compound; case; theory; remark; co-adsorption energy of both molecules before reaction (negative if bound) [eV]
β-Si3N4(0001) with 6.0 NH2 and 6.0 NH per nm²; etch step (*N)2(*NH)SiF + HF(g) + HF(g) → (*N)2SiF2···*NH2 + HF(g) (HF adding across the Si-N back bond (to *NH), with a second HF as the proton's relay), 1.50 nm² cell; HSE06-D3(BJ)//r2SCAN+rVV10; "not checked against measurements; a proton is already shared or passed in the adsorbed state"; -1.58
amorphous SiO2 terminated with free OH groups at 1.4 per nm²; etch step (*O)3Si(OH) + HF(g) + NH3(g) → (*O)3SiF + H2O(g) + NH3(g) (HF replacing OH, with NH3 as the proton's relay), at the Si atom initially coordinated to four O atoms at 1.62, 1.64, 1.64 and 1.66 Å, breaking the 1.62 Å bond, 1.45 nm² supercell; HSE06-D3(BJ)//r2SCAN+rVV10; "not checked against measurements; one patch of a glass that a learned potential made; one site of one small amorphous model; the surface is metastable, as it has a lower form"; -2.05